DFT results

formula  symmetry  case  method  remark  result
AcMg2In  Fm-3m, no. 225  -  GGA-PBEsol  -  shear modulus of elasticity 14 GPa; tensile modulus 38 GPa
Ca7Pb6La2Ge6Si3O34  P-6  -  r²SCAN  -  computed minimum vertical gap between the valence and conduction bands 2.71 eV
La3YSi8  P-4m2, no. 115  -  r²SCAN  -  formation enthalpy -0.7 eV/atom
BaIn4Se7  Pc, no. 7  -  the Wannier-Mott model (on r²SCAN's masses and permittivity)  by the Wannier-Mott model  computed exciton binding energy included in the optical gap 0.05 eV
K2N  Fmmm, no. 69  -  optB86b-vdW  -  crystallographic density Dx 1.29 g/cm³; E_compound − E_competing phases 87 meV/atom; electronic density of states at the Fermi level N(EF) 0.63 per eV per atom
KWN2  P4/nmm, no. 129  -  rev-vdW-DF2  -  mean atomic volume 16 Å3/atom
HgCd3As2Br2  Pmma  -  r²SCAN+rVV10  -  average effective mass of the heavier carrier 0.50 m0
LiNb6Ir  Pm-3, no. 200  -  r²SCAN  -  crystallographic density Dx 9.24 g/cm³; E_compound − E_competing phases 156 meV/atom; atomization energy per atom 6.00 eV/atom; electronic density of states at the Fermi level N(EF) 0.66 per eV per atom
ScRu3C  Pm-3m  -  r²SCAN  -  incompressibility 253 GPa
K3BaHf2W2O12  P-4m2  -  r²SCAN+rVV10  -  formation enthalpy -2.9 eV/atom
full-Heusler Fe2TiGe  -  temperature: 600, bands: hse06, doping: 21  r²SCAN's bands fitted to HSE06's (with spin-orbit coupling)  -  HSE06+SOC band gap of the bands used (negative for band overlap) 1.74 eV
Au3Sn2Sb  P63/mmc, no. 194  -  r²SCAN+rVV10, from the Fermi surface  -  ⟨ħω_p⟩ 6.94 eV